Computed values

O6Si2Sn (C222), biaxially strained by -1.2% in the (001) plane
functional: r2SCAN meta-GGA
d_max from O to its first coordination shell: 1.613 Å
strain perpendicular to the (001) plane: 1.586 %